Simulation summary

When Ba3CaRu4O12 in Amm2 is calculated with PBEsol+DMFT, the calculated E_g is 0.00 eV. We ran r2SCAN on a (110)-oriented Co2ZnSi surface in P4/mmm (3.8 Å film) and found that its calculated E_g is 0.00 eV. We ran PBEsol on Ir3Al4 in C2/m and found that its calculated E_g is 0.00 eV. We ran HISS on a (100)-oriented Mo5Ag surface in C2/m (7.7 Å film) and found that its calculated E_g is 0.00 eV. When a film, in (10-10) orientation, of YNi2Ge (about 10 Å thick (on the ordered crystal's own axes), with Pt for the outermost Ni) is calculated with HSE06, the calculated E_g is 0.00 eV. When chalcopyrite CuGaTe2 is calculated with HSE06, the calculated E_g is 1.28 eV. Experimentally, CuGaTe2 (I-42d) has a band gap of 1.23 eV (chalcopyrite). When Mg2Cd2S3Se in P4/mmm is calculated with r2SCAN, the calculated E_g is 0.40 eV. We ran HSE12 on the (100) surface of SrMoO4 in Cmcm (11.4 Å film) and found that its calculated E_g is 6.06 eV. When the (001) surface of TaNiB in Cmcm (4.6 Å film) is calculated with r2SCAN, the calculated E_g is 0.00 eV. When MgAlSbTe in Cm is calculated with DD-RSH-CAM, the calculated E_g is 2.14 eV. When a (001) film of AuBiO2 (about 12 Å thick (on the ordered crystal's own axes), with Y for the outermost Bi) is calculated with PBEsol, the calculated E_g is 1.76 eV. We ran HISS on MgZn2S2Te in Imm2 and found that its calculated E_g is 2.44 eV. We ran HSEsol on a (10-10)-oriented CdCo2F6 surface in P-31m (13.4 Å film) and found that its calculated E_g is 3.68 eV. When a (010)-oriented ZrCuGa surface in Pnma (8.3 Å film) is calculated with PBEsol, the calculated E_g is 0.00 eV. When a (100)-oriented Pd13Ni2 surface in P-1 (9.3 Å film) is calculated with r2SCAN, the calculated E_g is 0.00 eV. We ran HSE06 on a (110)-oriented NbCuAl surface in I4mm (8.1 Å film) and found that its calculated E_g is 0.00 eV.